{"compound": "copper solute at the Σ5 (210)[001] coincidence-site-lattice symmetric tilt boundary in bcc molybdenum", "system": "A = 0.89 nm² per solute", "method": "PBEsol", "remark": "only its sign in r2SCAN was checked against measurements", "Rice-Wang change in the work of separation per solute atom (negative if embrittling) (solute at its most stable site on either fracture surface) [eV]": -0.74}
{"compound": "COOH* → CO2* + H* on Al/Sc-terminated Al3Sc(111)", "method": "harmonic transition-state theory on optB88-vdW//rev-vdW-DF2", "remark": "the same calculation in rev-vdW-DF2 missed its lab check on barriers", "log10 of the forward rate constant in s⁻¹ (200 °C)": 7.2, "log10 of the forward rate constant in s⁻¹ (300 °C)": 8.3, "log10 of the forward rate constant in s⁻¹ (400 °C)": 9.1, "log10 of the backward rate constant in s⁻¹ (300 °C, per site at unit coverages)": -0.7}
{"compound": "gaseous Ir(OH)", "system": "name: hydroxoiridium", "method": "ωB97M-V//ωB97X-D3(BJ)", "remark": "the singlet is spin-contaminated, so the true gap is probably about twice this", "electronic energy of the singlet relative to the triplet [eV]": 0.32}
{"compound": "gas-phase ligand exchange Pt(CH3)2(cod) + BH3 → PtH(CH3)(cod) + BH2CH3", "system": "cod: 1,5-cyclooctadiene", "method": "ωB97X-D3(BJ)", "reaction entropy at 298 K and 1 bar [J/(mol K)]": 34.0, "zero-point contribution to the reaction enthalpy [kJ/mol]": 2.2}
{"compound": "interstitial H in amorphous Ga2O3", "system": "180-atom sample no. 8", "method": "r2SCAN", "remark": "a learned potential made the glass; not checked against measurements; the RPA puts such levels lower in energy", "transition level below conduction band (+1/-1, between each charge's most stable site, counting only the hydride at -1) [eV]": -0.33, "transition level below conduction band (+1/-1, between each charge's most stable site) [eV]": -0.33}
{"compound": "reaction Ni(iPr-dad)2(g) + 2 SiH4(g) → NiSi2(s) + iPr-dad(g) + CH3CHCH2(g) + CH2CCH2(g) + 2 HCN(g) + 6 H2(g)", "system": "iPr-dad: 1,4-diisopropyl-1,4-diazabutadiene", "method": "optB88-vdW//rev-vdW-DF2", "remark": "this method missed its lab check, putting depositions too far uphill", "electronic reaction energy [eV]": 5.30, "reaction free energy with each gas at 1 bar (200 °C) [eV]": -1.29, "reaction free energy with each gas at 1 bar (300 °C) [eV]": -2.46, "reaction free energy with each gas at 1 bar (400 °C) [eV]": -3.65}
{"compound": "adsorbed Re monomer on fully H-capped Si(111) (one H per topmost Si)", "system": "surface reaction allowed", "method": "HSE06+D3(BJ)//r²SCAN+rVV10", "remark": "the same calculation in r2SCAN+rVV10 missed its lab check; it reacts with the surface, and a lower structure may well be missing; the program warned about an electronic state", "binding energy against the free atom (positive if bound) [eV]": 3.90}
{"compound": "gas-phase ion-pair formation e⁻ + Ge2H4 → GeH2⁺ (as loosely held pieces) + GeH2⁻ + e⁻", "system": "parent molecule: digermene", "method": "B2GP-PLYP-D3(BJ)//ωB97X-D3(BJ)", "remark": "not checked against measurements", "thermochemical threshold energy at 0 K [eV]": 9.65}
{"compound": "TiSi2", "space_group": "Fddd", "system": "free-standing 1.85 nm thick (010) film, with a the shortest axis and c the longest, 27 atomic layers, both faces Si-terminated and cut 0.72 Å above the next Ti layer, 300 K, current along [10-1]", "method": "RPBE on rescaled r²SCAN geometries", "remark": "not checked against measurements", "ballistic conductance per width (Fermi level shifted by -0.2 eV) [G₀/nm]": 11.2, "ballistic conductance per width (Fermi level shifted by -0.1 eV) [G₀/nm]": 10.9, "ballistic conductance per width (Fermi level shifted by +0.1 eV) [G₀/nm]": 9.79, "ballistic conductance per width (Fermi level shifted by +0.2 eV) [G₀/nm]": 9.46}
{"compound": "reaction Ru(EtCp)2(g) + 2 CH3OH(g) + 15 O2(g) → Ru(s) + 16 CO2(g) + 13 H2(g)", "method": "ωB97M-V with measured sublimation enthalpies", "remark": "this method missed its lab check", "reaction enthalpy at 298 K [eV]": -60.50}
{"compound": "interstitial H near the interface of amorphous HfO2 on amorphous In3GaZn2O8", "system": "5.6 Å into the amorphous HfO2 from interface 2, bonded to 1 Hf + 1 O at charge +1, bonded to 2 Hf at charge -1", "method": "TASK", "remark": "one site in one model; shallow levels aren't counted", "stable charge across the gap of amorphous In3GaZn2O8 [e]": 1}
{"compound": "amorphous Ta2O5 with 4.7×10¹⁴ OH/cm²", "system": "HfCl4 adsorbed on a full inhibitor layer of butylphosphonic acid (bound by BuPO3H2 + OH* → PC4H10O3* + H2O; 4.7 per nm²), A = 1.27 nm², P = 10 Pa", "method": "transition-state theory on HSE06-D3(BJ)//r²SCAN+rVV10", "remark": "not checked against measurements; one patch of a glass that a learned potential made; the slab has a lower form; with estimated vibrations", "log10 of the equilibrium fractional coverage by the intact molecule, ignoring reactions (250 °C)": -7.9}